First-principles data

- 1:2 ordered perovskite barium magnesium tantalum oxide: AM05 calculated minimum direct energy gap 3.488 eV